Task: estimate the rev-vdW-DF2 result for the reaction cyclo[CH(SiCl2)CHCHCHCH]* → cyclo[CH(SiCl)CHCHCHCH]* + Cl* on Si-terminated IrSi(011) (axes b < a < c) (remark: this method missed its lab check).
Answer: activation barrier relative to the adsorbed reactant 0.40 eV

Task: estimate the RPBE result for C solute at the fcc Cu Σ5 (001) twist grain boundary (areal solute density 1/0.64 nm⁻²) (remark: only its sign in r2SCAN was checked against measurements).
Answer: ΔW_sep per solute atom (Rice-Wang), solute at the most stable site of either fracture surface, negative for embrittlement -0.33 eV

Task: estimate the r²SCAN-D4//ωB97X-D3(BJ) result for the gas-phase dissociative electron attachment e⁻ + HfCp2(NH2)2 → HfCp(NH2)2 + Cp⁻ (remark: not checked against measurements).
Answer: minimum energy thermochemically required for the reaction at 0 K 2.05 eV

Q: What does LDA on r²SCAN+rVV10 geometries give for an MFM capacitor at V = 0 (film: Pca21 ZrO2 (001), both electrodes: Ru (0001)) (8-cation-layer monodomain film, sharp interfaces, hcp Ru electrodes strained to the film lattice, P referenced to cubic fluorite) (remark: not checked against measurements; the electrode is strained by up to 5.5%)?
A: The through-thickness electric field in the film (positive along P, negative against it) is 0.9 MV/cm.

Q: What does r²SCAN+rVV10 give for the reaction ethanedithiol → C2H5S2* + H* (by S-H scission, with the H going to the surface's N; ethanedithiol = 1,2-ethanedithiol) on pristine TiN(100) (slab cell with a surface area of 1.16 nm²) (remark: not checked against measurements)?
A: The energy of the adsorbed products relative to the separated reactants is -1.53 eV.

Q: What does DFT-HSE06 give for interstitial Ar in GeSi3 (P-4m2) (an ordered alloy)?
A: The Ar–Si nearest-neighbour bond length for charge 0 is 2.55 Å.

Q: What does RPBE on r²SCAN+rVV10 geometries give for a wurtzite-phase GaN (0001) layer between two grounded Ti-terminated TiB2 (0001) contacts (tFE = 8 cation layers, TiB2 (AlB2 type) strained to match the FE, single domain, abrupt metal/FE interfaces) (remark: the same calculation in r2SCAN+rVV10 missed its lab check; the electrode is strained by up to 5.2%; carriers spilled into the film in r2SCAN+rVV10, so barriers and fields reflect a pinned band edge, not the interface; includes any change in the interface's bonding)?
A: The switching-induced shift of the electron injection barrier (P away from minus toward the electrode) is -0.90 eV.

Task: estimate the r²SCAN+rVV10 result for a single Al atom adsorbed on clean InP(110) (without surface reaction) (remark: this method missed its lab check; may include a change of the surface itself).
Answer: adsorption energy relative to the isolated gas-phase atom (positive = exothermic) 2.58 eV

Task: estimate the HSE06 (relaxed in HSE06) result for interstitial O in amorphous InGaZnO4 of low density (4.75 g/cm³) (at a site where it rests at charge 0 as a peroxide ion, with O bonded to Ga at 1.89 Å, In at 2.15 Å, and O bonded to Zn at 2.05 Å, In at 2.22 Å, Fermi level at the conduction band minimum, against ½O2) (remark: a learned potential made the glass; not checked against measurements, and a related check on crystals missed; one site in one model; includes a lasting rearrangement of the glass; a lower form of another sort isn't counted).
Answer: E_f (q = -1) 0.25 eV

Task: estimate the r²SCAN + a Boltzmann size-effect model result for alpha-MoSi2 (I4/mmm) ((111) surface orientation, [1-10] transport direction, no grain boundaries, purely diffuse surface scattering) (remark: not checked against measurements; its bulk resistivity comes from a calculation that missed its lab check).
Answer: 295 K resistivity of a 5 nm-thick film 69.6 μΩ cm, 295 K resistivity of a 10 nm-thick film 46.3 μΩ cm and 295 K resistivity of a 20 nm-thick film 33.0 μΩ cm

Task: estimate the r²SCAN-D4//ωB97X-D3(BJ) result for the gas-phase dissociative ionization e⁻ + SiPhCl3 → SiPhCl2 + Cl⁺ + 2 e⁻ (remark: not checked against measurements).
Answer: minimum energy thermochemically required for the reaction at 0 K 17.63 eV

Q: What does LAK on r²SCAN geometries give for an O atom (bonded to 2 In and 1 Zn; 2.67 Å from the defect) at an O vacancy (charge +2; the missing O was bonded to 1 In, 1 Ga and 1 Zn; nearest metals Zn at 2.3 Å, Ga at 2.7 Å, In at 3.0 Å, In at 3.1 Å and Ga at 3.4 Å) in amorphous oxide with a metal composition of In:Ga:Zn = 2:1:2 (remark: such values missed their lab check; a learned potential made the glass)?
A: The ¹⁷O C_Q is 5.07 MHz.

Q: What does transition-state theory on r²SCAN+rVV10 give for tricarbonyl(trimethylenemethane)ruthenium adsorbed on a full inhibitor layer of tris(dimethylamino)(methyl)silane (bound by SiMe(NMe2)3 + H* → SiC5H15N2* + C2H7N; 1.4 per nm²) on amorphous SiO2 with 4.1 OH per nm² (1.45 nm² cell, gas at 10 Pa) (remark: not checked against measurements; one patch of a glass that a learned potential made; the slab has a lower form; with estimated vibrations)?
A: The base-10 logarithm of the equilibrium fractional coverage of the intact adsorbate at 250 °C, without reactions is -8.3.

Task: estimate the DFT-HSE06 result for Ta_i in diamond cubic Si (lowest formation energy configuration for each q).
Answer: principal value of the isotropic elastic dipole tensor, P, for q = +2 and EF = E_VBM (positive = expansive) 7.0 eV

Q: What does scalar-relativistic r²SCAN give for a neutral S atom interacting with a neutral Nb atom in vacuum (lowest-energy state found, classical scattering from the repulsive branch, Nb incident on S at rest, as a function of laboratory energy) (remark: not checked against measurements)?
A: The stopping cross section due to elastic nuclear collisions at 390 eV is 578 eV Å², the stopping cross section due to elastic nuclear collisions at 1169 eV is 1060 eV Å², the stopping cross section due to elastic nuclear collisions at 3898 eV is 1740 eV Å² and the stopping cross section due to elastic nuclear collisions at 11694 eV is 2510 eV Å².

Task: estimate the DFT (LDA) result for t-phase ZrO2 (P42/nmc) with 3.12% Zn (cation-site basis) and 1.56% compensating O vacancies (O-site basis) (lattice-matched to the polar phase's (111) plane under +2% biaxial strain, own minimum-energy orientation, cation disorder from a single Zr31ZnO63 SQS) (remark: not checked against measurements; the tetragonal cell is distorted, and is tetragonal only on average).
Answer: smallest of the three pseudocubic lattice parameters 5.069 Å, median of the three pseudocubic lattice parameters 5.071 Å and longest edge of the pseudocubic cell 5.163 Å

Q: What does r²SCAN+rVV10//rev-vdW-DF2 give for the reaction Ru(CH2CHCHCH2)(PhEt)* → Ru(CH2CHCHCH2)* + PhEt* on Ru(10-15) (PhEt: ethylbenzene) (remark: the same calculation in rev-vdW-DF2 missed its lab check; the path may rise further; only an estimate, as no saddle converged)?
A: The activation barrier relative to the adsorbed reactant is 0.12 eV and the apparent activation barrier, referenced to the gas-phase reactant is -4.96 eV.

Q: What does HSE06 on r²SCAN geometries give for an O atom (bonded to 2 Ga and 2 Zn; 3.55 Å from the defect) at interstitial H (charge +1; as a hydroxyl; nearest metals Zn at 2.4 Å, Zn at 2.5 Å, Ga at 2.6 Å, Zn at 2.7 Å and In at 2.7 Å) in amorphous In-Ga-Zn oxide (In:Ga:Zn = 1:3:2) (remark: such values missed their lab check; a learned potential made the glass)?
A: The ¹⁷O C_Q is -2.15 MHz.

Task: estimate the PBE0-D3(BJ)//ωB97X-D3(BJ) result for F⁻ formation from gaseous OsF4 by electron-induced ion-pair dissociation, leaving OsF3⁺ (remark: not checked against measurements; a ground state's spin is unsure).
Answer: minimum energy thermochemically required for the reaction at 0 K 10.74 eV

Q: What does r²SCAN on r²SCAN+rVV10 geometries give for a surface O atom (bonded to H and 2 Al, and to Ti of the adsorbate; donating 2 H bonds to O; 0.1 Å below the adsorbate-free surface's top heavy atom) beside the adsorbed product of the step O-H* + O-TiCl3* → (O)2TiCl2* + HCl (earlier: TiCl4 binds at O-H and loses Cl as HCl) on hydroxylated α-Al2O3(0001) (15.3 bridging OH/nm²) (areal coverage of 0.73 per square nanometer) (remark: the product may have lower forms)?
A: The Bader charge on O in the ground state is -1.49 e and the Q_Bader of O (final state, incl. core-hole charge) is -0.95 e.

Task: estimate the B2GP-PLYP-D3(BJ)//ωB97X-D3(BJ) result for the gas-phase dissociative electron attachment e⁻ + NbF5(AsH3) → NbF4(AsH3) + F⁻ (remark: not checked against measurements).
Answer: minimum energy thermochemically required for the reaction at 0 K 2.00 eV

Q: What does B3LYP-D4/C-PCM give for the sixth intermediate in the aqueous cleavage of the Si-N bond of Si(NH2)2F-NHSiH3 (a cluster model of silicon nitride) by acetic acid (3 further explicit waters, etchant at 1 mol/L, associative path; at this point: adduct)?
A: The silicon–nitrogen separation along the bond to the leaving group is 1.987 Å.

Q: What does rev-vdW-DF2//r²SCAN+rVV10 give for the reaction [C4H9S]* + MoCl5 → Cl* + [C4H9S]MoCl4 at a full inhibitor layer of butanethiol (bound by BuSH + OH* → C4H9S* + H2O; 4.1 per nm²) on native oxide of tungsten, modeled as amorphous WO3 with 4.1 OH per nm² (slab cell with a surface area of 1.46 nm²) (remark: not checked against measurements; a structure isn't fully relaxed; one patch of a glass that a learned potential made; other bonds change too)?
A: The energy of the adsorbed products relative to the separated reactants is -0.17 eV.

Task: estimate the HSE06 ΔSCF on r²SCAN+rVV10 geometries result for a surface O atom (bonded to 2 H and Zn; donating an H bond to O, donating an H bond to S; 0.6 Å above the adsorbate-free surface's top heavy atom) beside reacted H2S (split into SH (on Zn) and H (on O)) on hydroxylated wurtzite ZnO(0001) (5.6 bridging OH/nm²) (areal coverage of 0.92 per square nanometer) (remark: its lab check passed, but had no case like this; the slab has an unscreened polarization field; the slab's own field lowers the top's lines by roughly 0.2 eV against the substrate's; other products may be lower).
Answer: oxygen 1s ionisation energy referred to the adsorbate-free surface's vacuum level after calibration against a single measured line 535.97 eV and ΔBE(O 1s) vs. the substrate peak 2.85 eV